DFT results

TaWS$_{2}$Se$_{2}$ in #156, neutral Ta-site vacancy, vs. pure elements, 24 atoms/cell
functional: PBE+D3(BJ)
E$_{f}$: 4.39 eV

Mg$_{4}$ZnO$_{5}$ in #166, neutral Zn-site vacancy, vs. pure elements, 40 atoms/cell
functional: DFT (r2SCAN)
E$_{f}$: 5.99 eV

Ge3C2S2 in P3, neutral Ge vacancy (3-fold site), 28-atom cell, from the pure elements
functional: DFT (PBEsol)
remark: doubtful: the cells may differ in a second way, such as a distortion that only some of them made, so their differences needn't come from the stated change
E$_{f}$: 1.38 eV

CuIn$_{2}$O$_{4}$ in #227, neutral Cu-site vacancy, vs. pure elements, 28 atoms/cell
functional: DFT (PBE)
E$_{f}$: 2.82 eV

ScZrCo$_{4}$ in #216, neutral Co-site vacancy, vs. pure elements, 24 atoms/cell
functional: DFT (LDA)
remark: doubtful: it includes the strain energy of another functional's geometry
E$_{f}$: 2.46 eV

InAlO$_{3}$ in #194, neutral In-site vacancy, vs. pure elements, 30 atoms/cell
functional: PET-OMat-S+D3(BJ) (machine-learned potential)
E$_{f}$: 8.48 eV

TaWS$_{3}$Se in #156, neutral W antisite on the Ta site, vs. pure elements, 24 atoms/cell
functional: r2SCAN+D3(BJ)
E$_{f}$: 0.81 eV

4H-Cu, neutral vacancy (site 1 of 2), vs. pure elements, 36 atoms/cell
functional: DFT (PBEsol)
remark: doubtful
E$_{f}$: 1.18 eV

Ti$_{2}$Ta$_{2}$NbVC$_{6}$ in #38, neutral C-site vacancy (site 5 of 6), vs. pure elements, 24 atoms/cell
functional: DFT (PBEsol)
remark: doubtful: it relaxed to a cell whose proportions differ from the given one's by over 8%
E$_{f}$: 0.47 eV

TiSnS3Se in P3m1, neutral S vacancy (site 1 of 3), under +1.6% of biaxial strain in the (0001) plane, 24-atom cell, from the pure elements
functional: DFT (LDA)
remark: doubtful: it includes the strain energy of another functional's geometry
E$_{f}$: 1.88 eV

NbW2MoS8 in Pmm2, neutral Nb-on-S antisite (next to 2 Mo and 1 W), 24-atom cell, from the pure elements
functional: r2SCAN+D3(BJ)
E$_{f}$: 2.91 eV

MgZn$_{3}$O$_{4}$ in #8, neutral Zn-site vacancy (site 3 of 3), -2.4% biaxial (11$\bar{2}$0) strain, 32-atom supercell, elemental reference states
functional: DFT (PBEsol)
E$_{f}$: 5.64 eV

Ga in Cmce, neutral B interstitial, 32-atom cell, from the pure elements
functional: MS2
remark: doubtful: it includes the strain energy of another functional's geometry
E$_{f}$: 2.31 eV

cubic SrTiO$_{3}$, neutral Sr-site vacancy, vs. pure elements, 40 atoms/cell
functional: DFT (PBEsol)
E$_{f}$: 8.78 eV

α-Ga$_{2}$O$_{3}$, neutral Li interstitial, 40-atom cell, O-rich growth conditions
functional: DFT (PBEsol)
E$_{f}$: 0.71 eV

Pb3SiC2, neutral Si-on-Pb antisite (next to 1 Si) in a sheet, 24-atom cell, from the pure elements
functional: RPBE
E$_{f}$: 0.88 eV

Sn$_{3}$CGe$_{2}$ in #156, neutral Ge antisite on the C site, vs. pure elements, 24 atoms/cell
functional: DFT (LDA)
remark: doubtful: it includes the strain energy of another functional's geometry
E$_{f}$: -3.01 eV

In$_{2}$GaAsSb$_{2}$ in #31, neutral Sb antisite on the As site, vs. pure elements, 24 atoms/cell
functional: DFT (PBEsol)
remark: doubtful
E$_{f}$: 0.32 eV

ScLiSn in #216, neutral Sc-site vacancy, vs. pure elements, 24 atoms/cell
functional: DFT (PBE)
E$_{f}$: 0.68 eV

ZnSiN$_{2}$ in #156, neutral Zn-site vacancy, biaxially strained by -0.75% in the (0001) plane (ordered-cell indices), supercell of 36 atoms, chemical potentials of the pure elements
functional: DFT (PBEsol)
E$_{f}$: 3.09 eV

Ti$_{4}$NiAl$_{11}$ in #99, neutral Ti-site vacancy (site 3 of 4), vs. pure elements, 32 atoms/cell
functional: PET-OMat-S (machine-learned potential)
E$_{f}$: 1.13 eV

SnGeSiN$_{4}$ in #6, neutral Sn-site vacancy (site 1 of 2), vs. pure elements, 28 atoms/cell
functional: optB88-vdW
remark: doubtful: it includes the strain energy of another functional's geometry
E$_{f}$: 6.67 eV

LiBiF$_{6}$ in #148, neutral Li interstitial, vs. pure elements, 32 atoms/cell
functional: SevenNet-0 (machine-learned potential)
E$_{f}$: -5.10 eV

W$_{2}$MoGeSi$_{5}$ in #8, neutral Si-site vacancy (next to 3 Ge, 1 Mo, 2 Si and 4 W), vs. pure elements, 27 atoms/cell
functional: DFT (r2SCAN)
E$_{f}$: 2.32 eV